Calculated properties

Q: What does SevenNet-0+D3(BJ) (machine-learned potential) give for PrBiSe2Cl2 (P4mm)?
A: The mean atomic volume is 25.0 Å³ per atom.